Computed values

With DD-PBE0 on HSE06 geometries, we obtain for a vacancy on the oxygen sublattice in polar orthorhombic HfO₂ in Pca2₁ (charge -1, spin 1/2, on the O site with 4 Hf at a mean 2.18 Å, about C1 symmetry, nucleus: Hf with 6 O at 2.05 to 2.23 Å, 3.22 Å from the atom with the most spin) (remark: the electron may be partly the host's own) an integrated spin magnetization in the atom's Voronoi volume of 0.124 electrons.
With PBEsol on HSE06 geometries, we obtain for C on Si's site next to S on Si's site in diamond cubic Si in Fd-3m (charge +1, spin 1/2, about C3v symmetry, nucleus: Si with 4 Si at 2.34 to 2.41 Å, 3.75 Å from the atom with the most spin, mean of 6 alike) (remark: sensitive to the k-mesh) an integrated spin magnetization in the atom's Voronoi volume of 0.010 electrons.
Calculations on nitrogen on the carbon site complexed with fluorine on the carbon site in 4H-SiC (4H polytype, charge -1, spin 1/2, on the hexagonal site of C and the quasi-cubic site of C, about C1 symmetry, nucleus: C with 4 Si at 1.87 to 1.93 Å, 4.71 Å from the atom with the most spin) with r²SCAN on HSE06 geometries yield an integrated spin magnetization in the atom's Voronoi volume of 0.047 electrons.
With PBEsol on HSE06 geometries, we obtain for a vacancy on the oxygen sublattice complexed with boron on the silicon site in α-quartz SiO₂ in P3₂21 (charge 0, spin 1/2, about C1 symmetry, nucleus: Si with 3 O at 1.62 to 1.63 Å, with the most spin) an integrated spin magnetization in the atom's Voronoi volume of 0.677 electrons.
With r²SCAN on HSE06 geometries, we obtain for a vacancy of O in Si2N2O in Cmc21 (charge +1, spin 1/2, about Cs symmetry, nucleus: Si with 3 N at 1.69 to 1.70 Å, with the most spin, mean of 2 alike) (remark: this charge is never the stable one) an integrated spin magnetization in the atom's Voronoi volume of 0.301 electrons.
Calculations on carbon on the silicon site complexed with carbon on the silicon site in beta-Si₃N₄ in P6₃/m (charge -1, spin 1/2, about C1 symmetry, nucleus: Si with 4 N at 1.72 to 1.74 Å, 2.58 Å from the atom with the most spin) with HSE06 (remark: this charge is never the stable one) yield an integrated spin magnetization in the atom's Voronoi volume of 0.030 electrons, a local s-channel spin population (PAW-sphere projection) of 0.009 electrons, a local p-channel spin population (PAW-sphere projection) of 0.011 electrons and a d-orbital spin population in the atom's PAW sphere of 0.005 electrons.
Calculations on a vacancy of O next to a vacancy of O in HfSiO4 in I41/amd (charge -3, spin 1/2, about C1 symmetry, nucleus: Si with 3 O at 1.71 to 1.75 Å, 2.66 Å from the atom with the most spin) with HSE06 yield an integrated spin magnetization in the atom's Voronoi volume of 0.112 electrons, a local s-channel spin population (PAW-sphere projection) of -0.005 electrons, a local p-channel spin population (PAW-sphere projection) of 0.012 electrons and a d-orbital spin population in the atom's PAW sphere of 0.015 electrons.